Computed values

Formula	Space group	System	Functional	Remark	e²qQ/h for ⁶⁹Ga [MHz]
wurtzite GaN	P63mc	Ca on Ga's site next to Mg on Ga's site, charge 0, spin 1, about C1 symmetry, nucleus: Ga with 4 N at 1.92 to 1.95 Å, 1.93 Å from the atom with the most spin	DD-PBE0 on HSE06 geometries	the sign means little, as η is near 1	-10.4